* Mo$_4$IrRh$_3$ (space group I4/mmm): revTPSS (remark: doubtful: it includes the strain energy of another functional's geometry) ΔE$_f$ -0.2 eV atom⁻¹
* HfZr$_2$VN$_4$ (space group P$\bar{6}$m2): PBEsol average volume per atom 11 Å³/atom
* SrCaPd$_2$Ga$_2$ (space group P$\bar{3}$m1): HSE06 lowest zone-center optical phonon frequency (negative if imaginary) 65.94 1/cm
* Ba4SbP (space group Cmcm): r2SCAN mass density 4.874 g cm⁻³, mean nearest-neighbor separation 3.414 Å, lattice parameter along the a axis 7.192 Å, cell length b 18.34 Å, c-axis lattice parameter 7.251 Å, average distance from Sb to its 9 nearest neighbors 3.621 Å
* Li$_4$CuNCl$_2$ (space group Immm): HSE06 lowest zone-center optical phonon frequency (negative if imaginary) 97.66 1/cm
* spinel zirconium(IV) nitride: evGW@r2SCAN calculated E$_g$ 1.2 eV; vs lab value: Zr3N4 (cubic Th3P4 type, I-43d): band gap = 1.6 eV (direct; spectroscopy combined with theory, soft X-ray spectroscopy)
* NaLi$_2$KI$_4$ (space group I$\bar{4}$2m): r2SCAN+SOC average volume per atom 42 Å³/atom
* In$_6$PSb$_5$ (space group Pmm2): PBEsol θ$_D$ from the mean sound velocity 203.5 K